PET-MAD-S 1.6 (machine-learned potential) gives a neutral P vacancy in BaIr2BP [I4mm] (25-atom cell, from the pure elements) a defect formation energy of 2.17 eV.